First-principles data

| compound | space group | functional | remark | ΔHf [eV per atom] |
|---|---|---|---|---|
| Sc2Pd intermetallic | Fd-3m | PET-OMat-S (machine-learned potential) | - | -0.65 |
| Mg2Pb2Se3Te | P1 | r²SCAN+SOC | doubtful: it includes the strain energy of another functional's geometry | -0.86 |
| La6In2Al | P-62m | PET-MAD-S 1.6 (machine-learned potential) | - | -0.41 |
| Mg5Rh4Pd intermetallic | P4/mmm | PBEsol | - | -0.46 |
| FeCo2Ge2 | Pmma | r²SCAN+rVV10 | - | -0.09 |
| La4Bi2AsN2 | C2/m | BEEF-vdW | doubtful: it includes the strain energy of another functional's geometry | -1.18 |
| La3CoGa3Ge2 | P-62m | HSE06 | doubtful: it includes the strain energy of another functional's geometry | -0.71 |
| CaAgF4 | I41/a | OFR2 | doubtful: it includes the strain energy of another functional's geometry | -2.45 |